DFT results

PBEsol ΔSCF on r2SCAN+rVV10 geometries predicts that a surface Cu atom (bonded to 9 Cu, and to Cl and Mo of the adsorbate; 0.1 Å above the adsorbate-free surface's top heavy atom) beside the adsorbed product of the step MoOCl4 → MoOCl3* + Cl* on pristine Cu(111) (adsorbate coverage of 1.14 per nm²) (remark: its lab check passed, but had no case like this; may be in another magnetic state; the product may have lower forms) has a core-level Cu 2p3/2 binding energy (from the Fermi level, calibrated to one measured line) of 932.64 eV and a core-level Cu 2p3/2 binding-energy shift (relative to the substrate's own line) of -0.17 eV.